Simulation summary

* Ru3V (Cmcm): DFT-HSE06 DOS near EF (about ±0.4 eV) 0.930 states/eV per atom
* AlCo5NbTi (P4/mmm), neutral aluminum-on-cobalt antisite (next to 8 Co and 4 Nb), supercell of 32 atoms: DFT-r2SCAN DOS near EF (about ±0.4 eV) 0.506 states/eV per atom, electron spin polarization in an energy window around EF 8.60 %, net spin magnetization integrated over the cell 3.223 μ_B, highest spin magnetic moment among all atomic sites 1.452 μ_B
* Nb7Pt (R-3m), palladium replacing platinum, substituted fraction x = 1/4: DFT-PBEsol DOS near EF (about ±0.4 eV) 0.830 states/eV per atom
* FeNi6Ag (P4/mmm), Al substituting for Fe, 1 in 4: optPBE-vdW DOS near EF (about ±0.4 eV) 1.072 states/eV per atom, electron spin polarization in an energy window around EF -46.18 %, net spin magnetization integrated over the cell 19.71 μ_B, highest spin magnetic moment among all atomic sites 2.709 μ_B
* GeNi3Si2 (P21/m): DFT-r2SCAN DOS near EF (about ±0.4 eV) 0.296 states/eV per atom
* Mg8Pd2Sn3 (Cmmm), neutral missing magnesium atom (7-fold site), supercell of 26 atoms: DFT-r2SCAN DOS near EF (about ±0.4 eV) 0.321 states/eV per atom
* MgRh2 (Fd-3m), lead replacing magnesium, doped with 12.5% lead: DFT-r2SCAN DOS near EF (about ±0.4 eV) 0.970 states/eV per atom
* As2C2Nb3Ti (P3m1), silver replacing titanium, substituted fraction x = 1/4: DFT-r2SCAN DOS near EF (about ±0.4 eV) 0.315 states/eV per atom
* Cl6InMgV (P312): DFT-PBEsol DOS near EF (about ±0.4 eV) 0.433 states/eV per atom, electron spin polarization in an energy window around EF 99.72 %, highest spin magnetic moment among all atomic sites 1.814 μ_B
* α-protactinium metal, substitutional zirconium atom, substituted fraction x = 1/32: DFT-r2SCAN DOS near EF (about ±0.4 eV) 2.020 states/eV per atom
* Ir6RhV (P4/mmm), tungsten replacing vanadium, substituted fraction x = 1/4: r2SCAN+SOC DOS near EF (about ±0.4 eV) 0.874 states/eV per atom
* Ag6Al2La (P4/mmm): r2SCAN+SOC DOS near EF (about ±0.4 eV) 0.405 states/eV per atom
* Al4CuNi3 (Pmmm), germanium replacing aluminum (next to 8 Ni), substituted fraction x = 1/16: r2SCAN+SOC DOS near EF (about ±0.4 eV) 0.321 states/eV per atom
* B2Fe2NbTa (Amm2), neutral missing boron atom (site 1 of 2), supercell of 30 atoms: HISS DOS near EF (about ±0.4 eV) 0.246 states/eV per atom, electron spin polarization in an energy window around EF -17.45 %, net spin magnetization integrated over the cell 24.3 μ_B, highest spin magnetic moment among all atomic sites 3.057 μ_B
* Hf5N6Zr (Cm): HSE12s DOS near EF (about ±0.4 eV) 0.200 states/eV per atom
* Hf3S4Te2 (P3m1), zirconium replacing hafnium (site 2 of 3), substituted fraction x = 1/12: DFT (LDA) DOS near EF (about ±0.4 eV) 0.239 states/eV per atom
* Hf10Ga6C (P-31m): HSE12s DOS near EF (about ±0.4 eV) 0.528 states/eV per atom
* Al3HfNiRh2Zr2 (Cm), neutral missing aluminum atom (site 1 of 2), supercell of 27 atoms: DFT-HSE06 DOS near EF (about ±0.4 eV) 0.429 states/eV per atom
* Pd5V3 (Cmmm), titanium replacing vanadium (next to 8 Pd and 4 V), substituted fraction x = 1/12: optPBE-vdW DOS near EF (about ±0.4 eV) 1.179 states/eV per atom
* Y3Zn (P4/mmm), neutral interstitial zinc, supercell of 32 atoms: DFT-PBEsol DOS near EF (about ±0.4 eV) 1.199 states/eV per atom
* AgCu4Ni2Pt (Pmm2): HSE03 DOS near EF (about ±0.4 eV) 0.468 states/eV per atom, Ni3AgCu4–Pt3AgCu4 mixing energy (Pmm2 endmembers as reference) 59.11 meV per atom
* Ca2CuGa4Pt3 (P-4m2), neutral missing gallium atom (site 1 of 3), supercell of 30 atoms: DFT-PBEsol DOS near EF (about ±0.4 eV) 0.466 states/eV per atom
* TaWSe3Te (P3m1), Nb substituting for Ta (next to 3 Se and 3 Te), 1 in 8: TM (remark: doubtful: the cells may differ in a second way, such as a distortion that only some of them made, so their differences needn't come from the stated change) DOS near EF (about ±0.4 eV) 0.400 states/eV per atom
* CuLaO3 (R-3c): MS0 DOS near EF (about ±0.4 eV) 0.228 states/eV per atom